Simulation summary

Formula & Symmetry & Theory & Result & measured \\
\hline
LiVPO$_4$F$_2$ & P$\bar{1}$ & r2SCAN+U & ρ$_{calc}$ 2.44 g/cm^3; formation energy with respect to competing phases 22 meV per atom & - \\
FeO$_3$H$_3$ & Pm & r2SCAN+rVV10 & ρ$_{calc}$ 3.31 g/cm^3; formation energy with respect to competing phases 74 meV per atom; cohesive energy 4.16 eV atom⁻¹ & FeO3H3 (phase not stated): density = 3.12 g/cm³, cohesive energy = 2639.8 kJ/mol (298.15 K, atomisation enthalpy at 298 K) \\
Fe$_2$HfSi$_2$ & Pbcm & r2SCAN & ρ$_{calc}$ 8.75 g/cm^3; formation energy with respect to competing phases -24 meV per atom; cohesive energy 5.54 eV atom⁻¹; Fermi-level density of states 0.49 per eV per atom & - \\
Ca$_2$H$_{13}$B$_3$ & P1 & r2SCAN & ρ$_{calc}$ 1.09 g/cm^3; formation energy with respect to competing phases 38 meV per atom; cohesive energy 3.34 eV atom⁻¹ & - \\
Cr$_2$BaTe$_4$ & C2/m & r2SCAN & ρ$_{calc}$ 5.39 g/cm^3; formation energy with respect to competing phases 62 meV per atom; cohesive energy 3.46 eV atom⁻¹ & - \\
HgDy$_3$C & Pm$\bar{3}$m & r2SCAN+rVV10 & ρ$_{calc}$ 10.14 g/cm^3; Fermi-level density of states 0.83 per eV per atom & - \\
CuAg$_2$SbS$_3$ & Cc & r2SCAN+rVV10 & ρ$_{calc}$ 5.65 g/cm^3; formation energy with respect to competing phases 44 meV per atom; cohesive energy 3.42 eV atom⁻¹ & - \\
BaCsF$_3$ & R3c & r2SCAN & ρ$_{calc}$ 4.37 g/cm^3; formation energy with respect to competing phases 60 meV per atom; cohesive energy 4.66 eV atom⁻¹ & - \\
Rh$_3$Zr$_5$Hf & Fmmm & r2SCAN & ρ$_{calc}$ 8.78 g/cm^3; formation energy with respect to competing phases 24 meV per atom; cohesive energy 6.27 eV atom⁻¹; Fermi-level density of states 1.29 per eV per atom & - \\
Al$_2$CdGeN$_4$ & I$\bar{4}$2m & r2SCAN & ρ$_{calc}$ 5.25 g/cm^3; formation energy with respect to competing phases 58 meV per atom; cohesive energy 4.72 eV atom⁻¹ & - \\
PN$_2$H & P2$_1$2$_1$2$_1$ & PBEsol & ρ$_{calc}$ 2.58 g/cm^3 & - \\
Y$_3$CsAs$_2$S$_2$ & R$\bar{3}$m & r2SCAN & ρ$_{calc}$ 4.71 g/cm^3; formation energy with respect to competing phases 6 meV per atom; cohesive energy 5.06 eV atom⁻¹ & - \\